Calculated properties

| Formula | Space group | Case | Functional | Remark | Result |
|---|---|---|---|---|---|
| VRu4Ge3 | I4/mmm | - | r2SCAN meta-GGA | - | net magnetization 0.1 μB/atom |
| K3AlO3 | C2/m | Cd substituting for Al, 1 in 4 | SevenNet-l3i5+D3(BJ) (machine-learned potential) | - | substitution energy 6.4 eV |
| orthorhombic Ta<sub>3</sub>NbP<sub>4</sub> (tantalum niobium phosphide) | Imm2, no. 44 | (100) surface, thickness t = 8.2 Å | HSE06 hybrid DFT | doubtful: it includes the strain energy of another functional's geometry | surface energy σ 2.8 J/m² |
| rhombohedral PdNiF<sub>2</sub> (palladium nickel fluoride) | R-3m, no. 166 | - | HSE06 hybrid DFT | doubtful: it includes the strain energy of another functional's geometry | E<sub>form</sub> -1.3 eV per atom |
| LaZn4 | Cmcm | neutral Zn vacancy (site 3 of 3), 30-atom cell | r2SCAN meta-GGA | - | N(E) within ~0.4 eV of E<sub>F</sub> 0.593 states/eV per atom |
| orthorhombic Ag<sub>2</sub>AsOF<sub>5</sub> | Imm2, no. 44 | N on the O site (NO), 1 in every 4 substituted | r²SCAN+D3(BJ)-ATM | - | net μ<sub>spin</sub> per cell 1 μB; maximum spin magnetic moment on a single atom 0.661 μB |
| Ni2AuGa | Pmma | (100) surface, 8.9 Å film | TM | - | E<sub>vac</sub> − E<sub>F</sub> 4.4 eV |
| monoclinic Sn<sub>3</sub>S<sub>3</sub>Se<sub>2</sub>Te | Cm, no. 8 | - | HSE06+D3 | - | cell length a 19.60 Å; unit-cell parameter b 3.786 Å; c-axis lattice parameter 6.324 Å; mass per unit volume 5.222 g/cc; avg. NN distance r<sub>NN</sub> 2.640 Å; β angle of the conventional unit cell 90.22 deg |